single NH3 on free-standing 1L h-BN (one molecule) with a 13-atom vacancy of the three hexagons about one B, each of the 9 rim atoms bonded to one H, at the transition state for passing through by r2SCAN+rVV10 => centre-of-mass height above the mid-plane of the sheet 0.02 Å, lateral distance of the center of mass from the defect center 0.43 Å, acute angle between the line from the molecule's N to the mean of its H and the sheet's normal 89 degrees, Bader charge q of the molecule 0.02 e, shortest interatomic distance between the molecule's nitrogen and the sheet's hydrogen 2.41 Å, smallest molecule–sheet H···H distance 2.26 Å
one HF molecule on unsupported monolayer 1H-MoS2 with a double S vacancy spanning both faces at the shortest possible distance, dissociated and chemisorbed by r2SCAN+rVV10 (remark: one such state, which may not be the lowest) => centre-of-mass height above the mid-plane of the sheet 1.20 Å, lateral distance of the center of mass from the defect center 0.00 Å, Bader charge of the molecule's atoms together -1.11 e, shortest interatomic distance between the molecule's fluorine and the sheet's molybdenum 2.20 Å, shortest interatomic distance between the molecule's hydrogen and the sheet's molybdenum 2.01 Å, F-H distance between the molecule's formerly bonded atoms 2.243 Å
one H2 molecule on free-standing graphene with a trivacancy, dissociated and chemisorbed by r2SCAN+rVV10 (remark: bonds of the sheet break open; one such state, which may not be the lowest) => centre-of-mass height above the mid-plane of the sheet 0.00 Å, lateral distance of the center of mass from the defect center 0.70 Å, Bader charge of the molecule's atoms together 0.16 e, shortest interatomic distance between the molecule's hydrogen and the sheet's carbon 1.08 Å, H-H distance between the molecule's formerly bonded atoms 1.824 Å, maximal single-atom displacement in the host sheet 0.40 Å